Computed values

Q: What does PBEsol+SOC give for CoPt5Si3 (I-4m2)?
A: The average DOS within approximately ±0.2 eV of the Fermi level is 0.227 states/eV per atom.

Task: estimate the DFT-PBEsol result for RuLaSi2 (Cmcm).
Answer: average DOS within approximately ±0.2 eV of the Fermi level 0.461 states/eV per atom, G_VRH 70.77 GPa, Hill Young's modulus E_H 178.2 GPa, Poisson's ratio (Voigt–Reuss–Hill average) 0.259, longitudinal wave speed c_L in a polycrystal 5.747 km/s and v_t (polycrystal) 3.279 km/s

Task: estimate the DFT-HSE06 result for Hg4CoY5 (P4/mmm).
Answer: average DOS within approximately ±0.2 eV of the Fermi level 0.511 states/eV per atom, spin polarization near E_F 0.33 % and maximum atom-resolved spin moment 1.819 Bohr magnetons

Q: What does DFT-r2SCAN give for V4ZnAlC2 (P-6m2) (+3% uniaxial strain along [1-100], other dimensions held)?
A: The average DOS within approximately ±0.2 eV of the Fermi level is 0.589 states/eV per atom and the uniaxial stress σ (positive in tension) is 9.670 GPa.

Q: What does DFT-r2SCAN give for BiSnAu (Cm)?
A: The average DOS within approximately ±0.2 eV of the Fermi level is 0.310 states/eV per atom and the average Fermi velocity is 7.620 10⁵ m/s.

Q: What does DFT (LDA) give for Cu2CdSnSe4 (copper cadmium tin selenide) (Pmm2) (shear strain of +1.5% between the [001] and [010] directions)?
A: The average DOS within approximately ±0.2 eV of the Fermi level is 0.102 states/eV per atom, the energy relative to the unstrained structure is 0.416 meV atom⁻¹ and the τ_shear is 0.374 GPa.

Q: What does TM give for PtPdGe (P6_3mc) ((0001) in-plane biaxial strain of +2.4%)?
A: The average DOS within approximately ±0.2 eV of the Fermi level is 0.374 states/eV per atom.

Q: What does optB88-vdW give for Ga2Y2Ge2N (I4/mmm)?
A: The average DOS within approximately ±0.2 eV of the Fermi level is 0.362 states/eV per atom.

Q: What does DFT-r2SCAN give for Pt3Co4Fe3 (P3m1)?
A: The average DOS within approximately ±0.2 eV of the Fermi level is 0.656 states/eV per atom, the spin polarization near E_F is -54.43 % and the maximum atom-resolved spin moment is 3.019 Bohr magnetons.

Task: estimate the DFT-r2SCAN result for CuCo4Zr (F-43m) (ferromagnetic alignment).
Answer: average DOS within approximately ±0.2 eV of the Fermi level 1.002 states/eV per atom, spin polarization near E_F -58.51 % and maximum atom-resolved spin moment 1.710 Bohr magnetons

Q: What does HSE12s give for Zn2MoTi2Zr (Cmmm) (uniaxially strained by +3% along [001], zero transverse strain)?
A: The average DOS within approximately ±0.2 eV of the Fermi level is 0.779 states/eV per atom, the energy relative to the unstrained structure is 8.620 meV atom⁻¹ and the uniaxial stress σ (positive in tension) is 4.964 GPa.

Task: estimate the DFT-HSE06 result for Mg4LaIn3 (P4/mmm).
Answer: average DOS within approximately ±0.2 eV of the Fermi level 0.337 states/eV per atom, G_VRH 26.37 GPa, Hill Young's modulus E_H 66.28 GPa, single-crystal elastic constant C11 78.05 GPa, single-crystal elastic constant C12 27.87 GPa and single-crystal elastic constant C13 30.11 GPa

Task: estimate the r2SCAN-L result for Ir3FeMn4 (I4/mmm).
Answer: average DOS within approximately ±0.2 eV of the Fermi level 0.650 states/eV per atom, spin polarization near E_F 88.63 % and maximum atom-resolved spin moment 3.187 Bohr magnetons

Q: What does AM05 give for Sn2Cu3Sb (P4/mmm) (remark: doubtful)?
A: The average DOS within approximately ±0.2 eV of the Fermi level is 0.401 states/eV per atom.

Q: What does DFT (LDA) give for Hf7Te (Fm-3m)?
A: The average DOS within approximately ±0.2 eV of the Fermi level is 1.175 states/eV per atom.

Q: What does DFT-r2SCAN give for NiHfSi3 (Cmmm)?
A: The average DOS within approximately ±0.2 eV of the Fermi level is 0.189 states/eV per atom.

Q: What does DFT-r2SCAN give for CoV3 (Pm-3n) (uniaxially strained by -3% along [001], zero transverse strain)?
A: The average DOS within approximately ±0.2 eV of the Fermi level is 0.644 states/eV per atom, the energy relative to the unstrained structure is 16.27 meV atom⁻¹ and the uniaxial stress σ (positive in tension) is -14.61 GPa.

Q: What does DFT (LDA) give for 3R-niobium disulfide (remark: doubtful: the average over energy may be far from the value at the Fermi level itself, and can even change the other way)?
A: The average DOS within approximately ±0.2 eV of the Fermi level is 0.885 states/eV per atom.

Task: estimate the HSE12 result for Ag3Fe2NiIr (Cm).
Answer: average DOS within approximately ±0.2 eV of the Fermi level 0.258 states/eV per atom, spin polarization near E_F -19.15 % and maximum atom-resolved spin moment 3.569 Bohr magnetons

Task: estimate the vdW-DF3-opt2 result for CuAgTa (P4/nmm) (uniaxial strain ∥ [100]: -1.5%).
Answer: average DOS within approximately ±0.2 eV of the Fermi level 0.395 states/eV per atom

Task: estimate the r2SCAN+SOC result for VLiNa2H6 (Fm-3m).
Answer: average DOS within approximately ±0.2 eV of the Fermi level 0.681 states/eV per atom, maximum atom-resolved spin moment 1.781 Bohr magnetons and largest single-atom μ_orb (magnitude) 0.077 Bohr magnetons

Task: estimate the DFT-r2SCAN result for SnGeCSi5 (P222).
Answer: average DOS within approximately ±0.2 eV of the Fermi level 0.097 states/eV per atom

Task: estimate the DFT-r2SCAN result for Hf2RhAu3 (P4mm).
Answer: average DOS within approximately ±0.2 eV of the Fermi level 0.413 states/eV per atom

Task: estimate the r2SCAN+D3(BJ) result for AgCu3Zn4 (P4/mmm) (-0.75% uniaxial strain along [001]).
Answer: average DOS within approximately ±0.2 eV of the Fermi level 0.227 states/eV per atom

Q: What does DFT-PBEsol give for Sn2IrRhBa (I-4m2) ((100) in-plane biaxial strain of +1.2%)?
A: The average DOS within approximately ±0.2 eV of the Fermi level is 0.406 states/eV per atom, the energy relative to the unstrained structure is 2.415 meV atom⁻¹ and the average in-plane normal stress (+ tensile, − compressive) is 1.343 GPa.

Task: estimate the rSCAN result for AgTiF6 (Fm-3m).
Answer: average DOS within approximately ±0.2 eV of the Fermi level 0.673 states/eV per atom

Q: What does DFT (LDA) give for Hf4C3Se (Cmmm)?
A: The average DOS within approximately ±0.2 eV of the Fermi level is 0.257 states/eV per atom.

Task: estimate the DFT-PBEsol result for fcc iridium (Fm-3m) (shear strain of +1.5% between the [110] and [001] directions).
Answer: average DOS within approximately ±0.2 eV of the Fermi level 0.900 states/eV per atom, average Fermi velocity 7.969 10⁵ m/s, energy relative to the unstrained structure 2.867 meV atom⁻¹ and τ_shear 4.393 GPa

Q: What does rVV10 give for Sn3Te4 (R-3m) (+1.5% biaxial strain in the (0001) plane, other dimensions held)?
A: The average DOS within approximately ±0.2 eV of the Fermi level is 0.353 states/eV per atom, the energy relative to the unstrained structure is 3.950 meV atom⁻¹ and the average in-plane normal stress (+ tensile, − compressive) is 1.177 GPa.

Q: What does mBEEF give for Ca4Ni4Al (C2/m) (+1.5% biaxial strain in the (010) plane) (remark: doubtful)?
A: The average DOS within approximately ±0.2 eV of the Fermi level is 0.506 states/eV per atom.

Q: What does DFT-PBEsol give for ZnTa2 (Fmmm) (uniaxial strain ∥ [010]: +2%)?
A: The average DOS within approximately ±0.2 eV of the Fermi level is 0.785 states/eV per atom, the average Fermi velocity is 4.511 10⁵ m/s, the energy relative to the unstrained structure is 3.344 meV atom⁻¹ and the uniaxial stress σ (positive in tension) is 3.416 GPa.

Q: What does DFT-r2SCAN give for RhIrCr6 (Pm-3) ((001)-plane biaxial strain: +2%, cell clamped out of plane)?
A: The average DOS within approximately ±0.2 eV of the Fermi level is 1.504 states/eV per atom and the average in-plane normal stress (+ tensile, − compressive) is 12.03 GPa.